Simulation summary

Task: estimate the ωB97M-V//ωB97X-D3(BJ) result for gaseous AsO2 (name: arsenic dioxide) (remark: spin-contaminated).
Answer: O 2p character of the orbital vacated on vertical ionization 74 %, As 4s character of the orbital vacated on vertical ionization 15 %, As 4p character of the orbital vacated on vertical ionization 8 % and rms radius of the hole orbital for vertical ionization 1.5 Å

Task: estimate the HSE06 result for Au on Si's site next to interstitial C in diamond cubic Si (space group Fd-3m) (charge -2, spin 1/2, about Cs symmetry, nucleus: Si with 1 C at 1.81 Å and 3 Si at 2.34 to 2.42 Å, 1.81 Å from the atom with the most spin) (remark: the isotropic part lacks core polarization).
Answer: ²⁹Si A-tensor principal component of least magnitude 28.2 MHz, median-magnitude eigenvalue of A(²⁹Si) 30.1 MHz and largest-magnitude principal component of A(²⁹Si) 30.1 MHz

Task: estimate the r²SCAN+rVV10//rev-vdW-DF2 result for the reaction RhCl(CO)2* + B* → Rh(CO)2* + BCl* on Rh(211) (remark: this method puts whole depositions too far uphill; the slab's lower magnetic state isn't used).
Answer: energy change of the surface reaction, each species adsorbed on its own 0.16 eV

Task: estimate the transition-state theory on ωB97M-V//PBE0-D3(BJ) result for the gas-phase reaction Ti(MeCp)(NMe2)3 → Ti(MeCp)H(NMe2)2 + MeN=CH2 (remark: not checked against measurements).
Answer: log10 of the HPL rate constant k∞ in s⁻¹ at 200 °C -11.2, log10 of the HPL rate constant k∞ in s⁻¹ at 300 °C -7.1 and log10 of the HPL rate constant k∞ in s⁻¹ at 400 °C -4.1

Q: What does harmonic transition-state theory on optB88-vdW//rev-vdW-DF2 give for the SiFN(CH3)2* → N(CH3)2* + SiF* step on Si-terminated RhSi(011), MnP prototype, with b < a < c (remark: the same calculation in rev-vdW-DF2 missed its lab check on barriers)?
A: The log10 of the forward rate constant in s⁻¹ at 200 °C is 6.8, the log10 of the forward rate constant in s⁻¹ at 300 °C is 8.0 and the log10 of the forward rate constant in s⁻¹ at 400 °C is 8.9.

Q: What does optB88-vdW//rev-vdW-DF2 give for an adlayer of atomic Al on Pt(111) (1.29 nm² cell) (remark: not checked against measurements)?
A: The mean energy of formation per adsorbate from Al(s) at 14.8 per nm² is -1.08 eV and the mean energy of formation per adsorbate from Al(s) at 15.5 per nm² is -0.95 eV.

Task: estimate the r²SCAN ΔSCF on HSE06 geometries result for an O atom (bonded to 3 Al at 1.80 to 1.91 Å; 1.9 Å from the defect's centre; 5.2 Å into the amorphous Al2O3 from the interface) at an O vacancy with added 2 F (charge 0; 5.6 Å into the amorphous Al2O3 from the interface) in a stack of a-Al2O3/a-InGaZnO4 stack (remark: atoms' shifts narrowly missed their lab check; one small model of the interface; the band offset between the layers probably has the wrong sign).
Answer: O 1s core-electron binding energy shift (ΔCEBE), zeroed at the interior average of the amorphous InGaZnO4 film without the defect 1.20 eV

Q: What does PBE0-D3(BJ)//ωB97X-D3(BJ) give for the gas-phase electron-impact dissociative ionization e + La(SH)2 → La(SH)⁺ + SH + 2e (remark: not checked against measurements)?
A: The 0 K thermochemical threshold energy is 9.42 eV.

Q: What does LAK on r²SCAN geometries give for an O atom (bonded to 1 In, 1 Ga and 1 Zn; to 1 In, 1 Ga and 2 Zn without the defect; 2.16 Å from the defect) at an O vacancy (charge 0; the missing O was bonded to 2 In and 1 Ga; nearest metals In at 1.7 Å, In at 1.8 Å, Ga at 2.2 Å, Ga at 2.9 Å and In at 3.4 Å) in amorphous InGaZnO4 of low density (5.24 g/cm³) (remark: such values missed their lab check; a learned potential made the glass; the sign means little, as η is near 1)?
A: The ¹⁷O C_Q is -3.35 MHz.

Q: What does r²SCAN on PBEsol geometries give for randomly located cobalt vacancy defects (V_Co) in CoAl (space group Pm-3m) (6.1 defects per 100 lattice sites, i.e. 12% of the Co sublattice)?
A: The approximate relative contribution of cobalt to the PDOS at E_F is 96 % and the approximate relative contribution of aluminum to the PDOS at E_F is 4 %.

Task: estimate the transition-state theory with Eckart tunneling on PBE0-D3(BJ)//ωB97X-D3(BJ) result for the gas-phase reaction CoCp2 + Si(OH)4 → Co(OSi(OH)3)Cp + CpH (second reactant: a molecular model of a silanol, in a model with no Si-H; surface modeled: silica) (remark: not checked against measurements; needs a change of spin, so may be far slower).
Answer: log₁₀ of the high-pressure limiting rate coefficient in cm³ molecule⁻¹ s⁻¹ for the quartet channel at 100 °C -19.9, log₁₀ of the high-pressure limiting rate coefficient in cm³ molecule⁻¹ s⁻¹ for the quartet channel at 200 °C -18.7, log₁₀ of the high-pressure limiting rate coefficient in cm³ molecule⁻¹ s⁻¹ for the quartet channel at 300 °C -17.8 and log₁₀ of the high-pressure limiting rate coefficient in cm³ molecule⁻¹ s⁻¹ for the quartet channel at 400 °C -17.3

Task: estimate the detailed balance with unit sticking on rev-vdW-DF2 result for the C2H4 adsorbate on a Sc/Si-terminated ScSi(010) slab (bulk axes c < a < b) (remark: this method missed its lab check on binding energies).
Answer: log10 k_des (s⁻¹) at 200 °C 6.4, log10 k_des (s⁻¹) at 300 °C 8.1 and log10 k_des (s⁻¹) at 400 °C 9.2

Q: What does r²SCAN on r²SCAN+rVV10 geometries give for a free-standing (001) film of 2 cation layers cut from tetragonal (P42/nmc) HfO2 (indexed on a 3.6 × 3.6 × 5.2 Å cell, with 2 H2O taken up on each face per 25 Å² cell) (remark: not checked against measurements)?
A: The E(parent bulk) − E(monoclinic P21/c bulk) is 147.5 meV per cation.

Task: estimate the r²SCAN molecular dynamics result for the recoil ejection of S from the surface of monolayer of MoS2, with one top S in 16 missing (6.603 eV primary knock-on atom S in the topmost position, 3 S–Mo bonds to the slab, directed along the normal toward vacuum, 1.40 nm² cell, 0 K, one simulation).
Answer: local magnetic moment in the atomic spheres of the S at 8.73 fs 0.00 Bohr magnetons, local magnetic moment in the atomic spheres of the S at 19.5 fs 0.00 Bohr magnetons, local magnetic moment in the atomic spheres of the S at 34.84 fs 0.00 Bohr magnetons, local magnetic moment in the atomic spheres of the S at 54.41 fs 1.00 Bohr magnetons and local magnetic moment in the atomic spheres of the S at 84.14 fs 1.08 Bohr magnetons

Task: estimate the r²SCAN on PBEsol geometries result for randomly placed Zr vacancies in ZrSi2 (space group Cmcm) (2.9 per 100 lattice sites, or 9% of the Zr sites).
Answer: Fermi-level DOS per atom 0.21 states/(eV atom)

Task: estimate the ωB97M-V//ωB97X-D3(BJ) result for the gas-phase dissociation Ti(C5Me5)(OMe)2⁺ → Ti(OMe)2 + C5Me5⁺ (remark: not checked against measurements).
Answer: fragmentation energy at 0 K 4.71 eV

Task: estimate the r²SCAN+rVV10 result for the reaction Ru(EtCp)(dmpd) → Ru(dmpd)* + EtCp* (Ru(EtCp)(dmpd) = (2,4-dimethylpentadienyl)(ethylcyclopentadienyl)ruthenium) at a full inhibitor layer of butylphosphonic acid (bound by BuPO3H2 → PC4H10O3* + ½ H2; 5.6 per nm²), less one molecule per cell, on bare TiN(100) surface (1.78 nm² periodic slab model) (remark: not checked against measurements; a surface atom is drawn up, over an unknown barrier; its electronic state is in doubt; the top may be a constrained point on the way into the layer).
Answer: energy of the transition state with respect to the separated reactants 7.71 eV and change in transition-state energy on inhibition, inhibited minus uninhibited, most favourable site on each surface 7.44 eV

Q: What does r²SCAN+rVV10//rev-vdW-DF2 give for the elementary step CH3CH2CH* + * → CH3CH2C* + H* on Ir(111) (remark: not checked against measurements)?
A: The energy change of the surface reaction, each species adsorbed on its own is -1.01 eV.

Q: What does B2GP-PLYP-D3(BJ)//ωB97X-D3(BJ) give for the gas-phase dissociative ionization e⁻ + MoCl5(NHMe2) → MoCl4(NHMe2) + Cl⁺ + 2 e⁻ (remark: not checked against measurements)?
A: The 0 K thermochemical threshold energy is 14.85 eV.

Task: estimate the r²SCAN-D4//ωB97X-D3(BJ) result for the gas-phase dissociation 1-C6H12 → CH3CH2CH2CHCHCH2 + H (parent molecule: 1-hexene) (remark: not checked against measurements).
Answer: bond cleavage energy at 0 K 3.26 eV

Q: What does HSE06 give for near-interfacial V_O in an amorphous HfO2/InGaZn4O7 bilayer, both layers amorphous (a-InGaZn4O7 side, 0.9 Å from interface 2, local coordination 1 Hf + 1 In + 2 Zn) (remark: one site in one model; this method missed its lab check)?
A: The isotropic In-115 hyperfine coupling constant of the atom with the largest spin density, charge state +1 is 1884.0 MHz.

Q: What does optB88-vdW//rev-vdW-DF2 give for the elementary step CH3C(CH2)(CH3)NH2* + * → CH3C(CH)(CH3)NH2* + H* on Mo(110) (remark: the same calculation in rev-vdW-DF2 missed its lab check)?
A: The intrinsic activation energy of the surface step, from the adsorbed reactant is 0.53 eV.

Q: What does ωB97X-D3(BJ) give for gaseous ZrCl3I⁺ (doublet, cation of: trichloroiodozirconium)?
A: The shortest centre–ligand Zr–Cl bond distance is 2.270 Å, the longest centre–ligand distance r_max(Zr–Cl) is 2.294 Å, the Zr-I internuclear distance is 2.821 Å, the θ_Cl-Zr-Cl is 116 °, the minimum bond angle θ(Cl–Zr–I) is 82 ° and the largest chlorine–zirconium–iodine bond angle is 111 °.

Task: estimate the r²SCAN+rVV10 result for ZnEt2 adsorbed on GaN(0001), with NH2 on three in four of the top Ga atoms and NH3 on the rest (adsorbed as the whole molecule, 0.95 per square nanometre) (remark: the slab has an unscreened polarization field).
Answer: surface preparation energy (distortion to the adsorption geometry) 0.02 eV, E(adsorbate in adsorbed geometry) − E(relaxed free adsorbate) 0.05 eV, E_int between the deformed adsorbate and surface -0.64 eV and nonlocal vdW term of the adsorption energy -0.35 eV

Task: estimate the PBEsol + Boltzmann transport with electron-phonon scattering result for B2 CaCd (space group Pm-3m) (remark: the same calculation in r2SCAN missed its lab check).
Answer: intrinsic (phonon-limited) resistivity ρ at 295 K 10.8 μΩ·cm and EMFP at 295 K (ρλ product / phonon-limited resistivity) 9.84 nm

Task: estimate the B2GP-PLYP-D3(BJ)//ωB97X-D3(BJ) result for the gas-phase dissociative electron attachment e⁻ + Co(OAc)2 → Co(OAc)⁻ (rearranged) + OAc (remark: not checked against measurements).
Answer: 0 K thermochemical threshold energy 3.78 eV

Task: estimate the RPBE//rev-vdW-DF2 result for the surface step AlCl* + H* → Al* + HCl* on a NiAl(110) surface terminated by both Al and Ni (remark: this method puts whole depositions too far uphill).
Answer: energy change of the surface reaction, each species adsorbed on its own 2.19 eV

Q: What does CCSD(T)//ωB97X-D3(BJ) give for the gas-phase reaction e + BeO → O⁺ + Be + 2e (remark: not checked against measurements)?
A: The 0 K thermochemical threshold energy is 17.93 eV.

Task: estimate the HSE06 result for Hf on Zr's site in monoclinic ZrO2 (space group P21/c) (in its lowest form at each charge) (remark: not checked against measurements).
Answer: relaxation volume ΔV_rel of the 0 charge state -0.4 Å³, dE_f/dε for biaxial strain in the (001) plane, tension positive, q = 0 10 meV/% and strain derivative of the defect formation energy under uniaxial tension along [100], charge state 0 1 meV/%

Q: What does B2GP-PLYP-D3(BJ)//ωB97X-D3(BJ) give for the gas-phase dissociative electron attachment e⁻ + SnHMe → SnMe⁻ + H (remark: not checked against measurements)?
A: The 0 K thermochemical threshold energy is 1.66 eV.

Q: What does HSE06-D3(BJ)//r²SCAN+rVV10 give for the reaction O-H* + O-GaEt2* → (O)2GaEt* + C2H6 (later ligand exchange; following O-H* + GaEt3 → O-GaEt2* + C2H6; the grafted Ga is bonded to one O and one OH of the surface) on amorphous SiO2 with 4.1 OH/nm² (1.45 nm² simulation cell) (remark: not checked against measurements; one patch of a glass that a learned potential made)?
A: The net reaction energy to the desorbed, separated products is -0.27 eV, the reaction energy ΔE before by-product desorption, products adsorbed is -0.52 eV and the desorption energy of the volatile product is 0.24 eV.

Task: estimate the r²SCAN+rVV10 result for the reaction Si-H + NH3 → Si-NH2 + H2 of one molecule with one Si-H bond in amorphous SiCN:H with a hydrogen content of 39 at.% (simulation cell Si36N22C28H54) (at one 1.49 Å bond picked for a low transition state, with the attacked Si bonded to 1 H, 1 N and 2 C, and the leaving H to 1 Si, at the transition state) (remark: the glass is a bond-switching model; the highest of 2 saddles).
Answer: imaginary frequency ω_i of the unstable mode in an otherwise rigid glass 96 cm^-1, Si–H distance (attacked atom to leaving atom) 2.00 Å, d(Si–N) between the attacked atom and the N from the molecule 1.90 Å, distance between the N of the molecule and the transferred H 1.02 Å and distance between the leaving H and the transferred H 2.16 Å